compound  space group  case  method  remark  Huang Rhys factor (charge +1, from the geometry of charge 0)  effective phonon energy (charge +1, along the +1/0 configuration coordinate) [meV]  Huang Rhys factor (charge 0, from the geometry of charge +1)  effective phonon energy (charge 0, along the +1/0 configuration coordinate) [meV]  emission width at 0 K (hole capture at charge 0) [eV]
alpha-quartz silica  P3221, #154  fluorine-on-oxygen substitution adjacent to a hafnium-on-silicon substitution, spin magnetic moments of 0 and 1 μB in charge states +1 and 0, respectively, metastable in charge state +1  DD-r2SCAN  it has rearranged away from the named sites; one charge is never the lowest (negative U); one vibration describes it poorly; such values missed their lab check  120  34  68  30  0.75